First-principles data

HSE06 run on Zr3SiP [Cmcm] finished: volume = 20 Å³/atom